First-principles data

Formula; Space group; System; Functional; Result
hexagonal Ca2 Cu1 Mg2 P3; P63/mmc, No. 194; -; HSE06; "calculated widest gap near the Fermi level 1.165 eV; calculated gap between filled and empty levels 1.165 eV"
(0001) rhombohedral Al1 Pd2 Sc4 surface; R-3m, No. 166; slab thickness = 22.0 Å; PBEsol; work function 2.74 eV
(010) monoclinic Ge1 Ni1 Y2 surface; P21/m, No. 11; slab thickness = 6.1 Å; r²SCAN; surface energy 1.41 J/m²
(001) monoclinic Co1 Ir2 surface; C2/m, No. 12; slab thickness = 12.0 Å; HSE06; "density of states within about 0.2 eV of the Fermi level 0.561 states/eV per atom; spin polarisation near the Fermi level -7.18 %; largest spin moment on one atom 2.446 μB"